Calculated properties

free-standing (001) slab of monoclinic (P21/c) ZrO2 with 6 cation layers, adsorbate-free
functional: r²SCAN+rVV10
remark: not checked against measurements
tensile (+) or compressive (−) surface stress along the cell's 5.13 Å axis: 2.81 N/m
diagonal component of the surface stress tensor perpendicular to the 5.13 Å lattice vector (tension taken as positive): 4.39 N/m
unsigned shear surface stress along the cell's 5.13 Å side: 5.26 N/m